Simulation summary

Task: estimate the PBEsol result for Si: the Si(001) surface with 2 B and 4 H added, structure 20c31d.
Answer: E − E_initial -3.81 eV